{"compound": "TiVSe4", "space_group": "C2/m, no. 12", "method": "r²SCAN+rVV10", "absolute value of eQV_zz/h at the vanadium nucleus [MHz]": 3.84, "highest zero-field quadrupole resonance frequency of the V nuclei [MHz]": 0.810}
{"compound": "Mn3TiO8", "space_group": "R-3m, no. 166", "method": "r²SCAN+U+rVV10", "absolute value of eQV_zz/h at the titanium nucleus [MHz]": 35.0, "highest zero-field quadrupole resonance frequency of the Ti nuclei [MHz]": 7.51}
{"compound": "Sr2Fe2OS2F2", "space_group": "I4/mmm, no. 139", "method": "DFT-r2SCAN", "absolute value of eQV_zz/h at the sulfur nucleus [MHz]": 4.98, "highest zero-field quadrupole resonance frequency of the S nuclei [MHz]": 2.49, "principal component of the electric field gradient at the fluorine site [×10²¹ V/m²]": 1.04, "F quadrupolar asymmetry parameter ηQ": 0.00}
{"compound": "RbLiHgS2", "space_group": "I-4m2, no. 119", "method": "r²SCAN+rVV10", "absolute value of eQV_zz/h at the lithium nucleus [MHz]": 0.040, "highest zero-field quadrupole resonance frequency of the Li nuclei [MHz]": 0.020, "principal component of the electric field gradient at the sulfur site [×10²¹ V/m²]": -9.09, "S quadrupolar asymmetry parameter ηQ": 0.82, "absolute value of eQV_zz/h at the sulfur nucleus [MHz]": 15.2, "highest zero-field quadrupole resonance frequency of the S nuclei [MHz]": 8.44}